| Crystal | Symmetry | System | Method | Result | lab value |
|---|---|---|---|---|---|
| rutile HfO$_{2}$ | - | (001) face, 6.4 Å film | r²SCAN | electron affinity (EA) 1.83 eV | HfO2 (phase not stated): electron affinity = 2.5 eV |
| hexagonal Ni$_{2}$AsBi | #187 | (11$\bar{2}$0) face, 7.6 Å film | GGA-PBEsol | DOS near E$_{F}$ (about ±0.2 eV) 0.635 states/eV per atom | - |
| GeBi$_{2}$Se$_{2}$Te$_{2}$ | - | neutral $\mathrm{V_{Ge}}$ center in a sheet, 28-atom cell, from the pure elements | MACE-MPA-0 (machine-learned potential) | formation energy E$_{f}$ 1.02 eV | - |
| orthorhombic Y$_{3}$Hf$_{3}$CoHg$_{2}$ | #38 | neutral $\mathrm{Y_{Hg}}$ center, 27-atom cell, from the pure elements | PET-OMat-S (machine-learned potential) | formation energy E$_{f}$ 1.29 eV | - |